| Formula | System | Theory | Remark | Result |
|---|---|---|---|---|
| Pt_Ta in a-Ta39Al14N47 | mean over sites | RPBE on r2SCAN geometries | not checked against measurements; a learned potential made the glass; some hops don't start from their lowest state; some hops differ from the host atom's; sites were chosen for an easy hop of the host's atom | binding energy to a neighbouring Ta vacancy (positive if they attract) -0.49 eV; activation energy of the vacancy hop relative to Ta's own (barrier difference less binding) 0.17 eV |
| Sb_Ta in a-Ta4N5 | mean over sites | PBEsol on r2SCAN geometries | not checked against measurements; a learned potential made the glass; some hops differ from the host atom's; some hops don't start from their lowest state; sites were chosen for an easy hop of the host's atom | binding energy to a neighbouring Ta vacancy (positive if they attract) 0.07 eV |
| Si_Ta in a-Ta39Al14N47 | mean over sites | RPBE on r2SCAN geometries | not checked against measurements; a learned potential made the glass; some hops don't start from their lowest state; only 2 sites gave a value; sites were chosen for an easy hop of the host's atom | binding energy to a neighbouring Ta vacancy (positive if they attract) 0.06 eV; activation energy of the vacancy hop relative to Ta's own (barrier difference less binding) -0.53 eV |